DFT-HSE06 gives aluminum at the boron position (AlB) in orthorhombic ruthenium diboride (1 in 16) (remark: doubtful: it includes the strain energy of another functional's geometry) a substitution energy of 1.98 eV.
DFT (LDA) gives the (010) surface of K2CdO2 (space group Pbcn) (6.1 Å film) (remark: doubtful: the cells may differ in a second way, such as a distortion that only some of them made, so their differences needn't come from the stated change) a calculated band gap of 0.97 eV.
DFT-PBEsol gives zirconium at the indium position (ZrIn) in chalcopyrite copper indium telluride (1 in 10) (remark: doubtful: the moment doesn't fit the electron count, so bands are partly filled on this k-mesh) a calculated widest gap near the Fermi level of 0.285 eV and a calculated gap between filled and empty levels of 0.000 eV. Experimentally, undoped CuInTe2 (I-42d) has a band gap of 0.96 eV (approximate).
DFT-PBEsol predicts that Li substituting for Mn in Mn2Co5Ni (space group I4/mmm) (1 in 8) (remark: doubtful: it relaxed to a cell whose proportions differ from the given one's by over 8%) has a density of states within about 0.4 eV of the Fermi level of 1.357 states/eV per atom, a spin polarisation near the Fermi level of -46.29 %, a net spin moment of the cell of 0.137 μB and a largest spin moment on one atom of 2.453 μB.
r2SCAN+rVV10 predicts that S substituting for Cl (site 1 of 6) in KTcCl3 (space group Cc) (1 in 24) has a net spin moment of the cell of 1 μB and a largest spin moment on one atom of 0.430 μB.
rVV10 predicts that F substituting for O (site 4 of 6) in VO3 (space group C2/m) (1 in 24) has a lattice constant a of 11.73 Å, a lattice constant b of 3.664 Å, a lattice constant c of 10.46 Å, a mean distance from the doped site to its 3 nearest neighbours of 2.118 Å and a change in volume per atom of 0.466 %.
BEEF-vdW gives Pd2NiTe6 (space group P-31m) a volume of 25.5 Å³ per atom.
DFT-r2SCAN predicts that the (100) surface of Sr2ZnNAs (space group P21/m) (19.5 Å film) has a surface energy of 0.64 J/m².
DFT-HSE06 gives a neutral Sr vacancy in SrPdSb (space group I41md) (30-atom cell, from the pure elements) (remark: doubtful: it includes the strain energy of another functional's geometry) a defect formation energy of 4.16 eV.
DFT-r2SCAN predicts that Cu$_{2}$AsO$_{4}$ (space group I4$_{1}$/amd) has a density of states within about 0.4 eV of the Fermi level of 0.297 states/eV per atom, a spin polarisation near the Fermi level of -99.01 % and a largest spin moment on one atom of 0.391 μB.
PET-OMat-S (machine-learned potential) gives B19 NbPt(100) surface (9.2 Å film) a surface energy of 1.90 J/m².
HLE16 gives nitrogen at the oxygen position (NO) (2-fold site) in NaBiHf$_{2}$O$_{6}$ (space group R3) (1 in 18) a net spin moment of the cell of 1.008 μB.
DFT-r2SCAN predicts that a neutral vacant selenium site (VSe) (next to 3 In) in a sheet of InSe$_{2}$ (24-atom cell) has a calculated widest gap near the Fermi level of 0.353 eV and a calculated gap between filled and empty levels of 0.000 eV.
EAM (force field) predicts that Ta5W4Pd (space group P4/mmm) (remark: without LO-TO splitting) has a top optical phonon of 175 cm⁻¹.
PET-MAD-S 1.6 (machine-learned potential) gives La$_{2}$Au$_{3}$GaAl$_{4}$ (space group P$\bar{4}$m2) a bulk modulus of 94 GPa.
PET-MAD-S 1.6+D3(BJ) (machine-learned potential) predicts that ordered K$_{0.5}$Rb$_{1.5}$GeI$_{4}$ (space group Amm2) has a highest zone-centre vibration of the computed cell of 152.6 cm⁻¹.